First-principles data

DFT-r2SCAN run on O interstitial in 4:2:3 (In:Ga:Zn) amorphous In-Ga-Zn oxide, charge 0, as a peroxide ion, with O bonded to In at 2.14 Å, In at 2.25 Å, In at 2.34 Å, and O bonded to In at 2.15 Å (remark: a learned potential made the glass) finished: O-O bond length = 1.478 Å, highest harmonic wavenumber of the defect's atoms, with the host held = 881 cm-1, mean Bader charge of that O = -0.71 e